In6C3Te2S [Cm] was studied in r²SCAN+D3(BJ) (remark: doubtful: it includes the strain energy of another functional's geometry), where its excess enthalpy over a mechanical mixture of R3m In2CTe and R3m In2CS equals 5.273 meV atom⁻¹.